Relaxed structures from a DFT study of perovskite SrZrO3 with 1 La for Sr and 1 K for Sr in 8 formula units; lowest arrangement found, stress-free

They can include metastable forms, forms that only their symmetry keeps from distorting, and reference structures, such as a clean host or a free molecule. Many lattices were held, and may come from another functional. Learned potentials proposed many of the starting structures, and made any amorphous part.

A crystal, started in the perovskite structure (KLaSr6Zr8O24), loosely relaxed in PBEsol with the lattice free:
{"group": "Pm", "cell": {"a": 8.179, "b": 8.174, "c": 8.194, "beta": 90.48}, "sites": [["K", "1a", 0.4934, 0, 0.0079], ["La", "1b", 0.0195, 0.5, 0.9849], ["O", "1a", 0.21, 0, 0.2134], ["O", "1a", 0.2873, 0, 0.7594], ["O", "1a", 0.7258, 0, 0.6975], ["O", "1a", 0.8035, 0, 0.2733], ["O", "1b", 0.1917, 0.5, 0.7256], ["O", "1b", 0.28, 0.5, 0.2929], ["O", "1b", 0.7034, 0.5, 0.2206], ["O", "1b", 0.7906, 0.5, 0.7938], ["O", "2c", 0.0012, 0.2127, 0.7885], ["O", "2c", 0.0012, 0.301, 0.2074], ["O", "2c", 0.2102, 0.2203, 0.4969], ["O", "2c", 0.2736, 0.3024, 0.9972], ["O", "2c", 0.5009, 0.2947, 0.7144], ["O", "2c", 0.501, 0.2171, 0.2919], ["O", "2c", 0.726, 0.2241, 0.9972], ["O", "2c", 0.7903, 0.2893, 0.4973], ["Sr", "1a", 0.4828, 0, 0.5083], ["Sr", "1a", 0.9807, 0, 0.0093], ["Sr", "1a", 0.9943, 0, 0.5145], ["Sr", "1b", 0.015, 0.5, 0.4753], ["Sr", "1b", 0.5153, 0.5, 0.9779], ["Sr", "1b", 0.521, 0.5, 0.4802], ["Zr", "2c", 0.2515, 0.2497, 0.746], ["Zr", "2c", 0.2536, 0.2494, 0.2463], ["Zr", "2c", 0.7496, 0.2492, 0.2464], ["Zr", "2c", 0.7518, 0.2489, 0.7457]]}

A crystal, started in the perovskite structure (KLaSr6Zr8O24), relaxed in PBEsol with the lattice free:
{"group": "Pm", "cell": {"a": 8.175, "b": 8.173, "c": 8.198, "beta": 90.54}, "sites": [["K", "1b", 0.5092, 0.5, 0.4879], ["La", "1a", 0.9843, 0, 0.0219], ["O", "1a", 0.2214, 0, 0.7081], ["O", "1a", 0.3016, 0, 0.2716], ["O", "1a", 0.7279, 0, 0.1936], ["O", "1a", 0.8098, 0, 0.782], ["O", "1b", 0.2025, 0.5, 0.2182], ["O", "1b", 0.2774, 0.5, 0.8015], ["O", "1b", 0.716, 0.5, 0.7379], ["O", "1b", 0.7931, 0.5, 0.2788], ["O", "2c", 0.0012, 0.1985, 0.2705], ["O", "2c", 0.0015, 0.2924, 0.7091], ["O", "2c", 0.2057, 0.2031, 0.996], ["O", "2c", 0.273, 0.2772, 0.4957], ["O", "2c", 0.5014, 0.2813, 0.1968], ["O", "2c", 0.5018, 0.2099, 0.78], ["O", "2c", 0.7231, 0.2017, 0.4958], ["O", "2c", 0.7952, 0.2752, 0.9964], ["Sr", "1a", 0.4825, 0, 0.0095], ["Sr", "1a", 0.4849, 0, 0.5181], ["Sr", "1a", 0.9881, 0, 0.5073], ["Sr", "1b", 0.0063, 0.5, 0.979], ["Sr", "1b", 0.0232, 0.5, 0.4852], ["Sr", "1b", 0.5218, 0.5, 0.9827], ["Zr", "2c", 0.2499, 0.2509, 0.7473], ["Zr", "2c", 0.2533, 0.2507, 0.2469], ["Zr", "2c", 0.7483, 0.2512, 0.2492], ["Zr", "2c", 0.7523, 0.2504, 0.7453]]}

A crystal, started in the perovskite structure (KLaSr6Zr8O24), relaxed in r2SCAN+rVV10 with the lattice free:
{"group": "Pm", "cell": {"a": 8.196, "b": 8.196, "c": 8.219, "beta": 90.41}, "sites": [["K", "1b", 0.5089, 0.5, 0.4874], ["La", "1a", 0.9861, 0, 0.0195], ["O", "1a", 0.2207, 0, 0.7109], ["O", "1a", 0.2996, 0, 0.2709], ["O", "1a", 0.7281, 0, 0.1949], ["O", "1a", 0.8074, 0, 0.7818], ["O", "1b", 0.2039, 0.5, 0.2189], ["O", "1b", 0.2771, 0.5, 0.7998], ["O", "1b", 0.717, 0.5, 0.7357], ["O", "1b", 0.7924, 0.5, 0.278], ["O", "2c", 0.0013, 0.2005, 0.2706], ["O", "2c", 0.0014, 0.2906, 0.7099], ["O", "2c", 0.2066, 0.2052, 0.9962], ["O", "2c", 0.2734, 0.2759, 0.4959], ["O", "2c", 0.5014, 0.2809, 0.1982], ["O", "2c", 0.5018, 0.2106, 0.7799], ["O", "2c", 0.7232, 0.2028, 0.4957], ["O", "2c", 0.7936, 0.2758, 0.9961], ["Sr", "1a", 0.4841, 0, 0.0086], ["Sr", "1a", 0.4856, 0, 0.5165], ["Sr", "1a", 0.9894, 0, 0.5069], ["Sr", "1b", 0.0064, 0.5, 0.9806], ["Sr", "1b", 0.0211, 0.5, 0.486], ["Sr", "1b", 0.5213, 0.5, 0.9833], ["Zr", "2c", 0.2504, 0.2512, 0.747], ["Zr", "2c", 0.2535, 0.251, 0.2473], ["Zr", "2c", 0.7484, 0.2513, 0.249], ["Zr", "2c", 0.752, 0.2507, 0.7448]]}

A crystal, started in the perovskite structure (KLaSr6Zr8O24), relaxed in LDA with the lattice free:
{"group": "Pm", "cell": {"a": 8.108, "b": 8.104, "c": 8.132, "beta": 90.57}, "sites": [["K", "1b", 0.5103, 0.5, 0.4859], ["La", "1a", 0.9843, 0, 0.0219], ["O", "1a", 0.2201, 0, 0.7074], ["O", "1a", 0.3029, 0, 0.2726], ["O", "1a", 0.7272, 0, 0.1917], ["O", "1a", 0.8113, 0, 0.7815], ["O", "1b", 0.2003, 0.5, 0.2179], ["O", "1b", 0.2781, 0.5, 0.8043], ["O", "1b", 0.7136, 0.5, 0.7361], ["O", "1b", 0.7935, 0.5, 0.2805], ["O", "2c", 0.0012, 0.1977, 0.272], ["O", "2c", 0.0014, 0.294, 0.7079], ["O", "2c", 0.2051, 0.2024, 0.9963], ["O", "2c", 0.2751, 0.2792, 0.4962], ["O", "2c", 0.5013, 0.2824, 0.1951], ["O", "2c", 0.5018, 0.2082, 0.7813], ["O", "2c", 0.7216, 0.1997, 0.4957], ["O", "2c", 0.7963, 0.2765, 0.9962], ["Sr", "1a", 0.4811, 0, 0.0103], ["Sr", "1a", 0.4839, 0, 0.5197], ["Sr", "1a", 0.9868, 0, 0.508], ["Sr", "1b", 0.0071, 0.5, 0.978], ["Sr", "1b", 0.0242, 0.5, 0.4842], ["Sr", "1b", 0.5237, 0.5, 0.9821], ["Zr", "2c", 0.2502, 0.2513, 0.7476], ["Zr", "2c", 0.2534, 0.251, 0.2472], ["Zr", "2c", 0.7481, 0.2511, 0.2493], ["Zr", "2c", 0.7521, 0.2503, 0.7449]]}
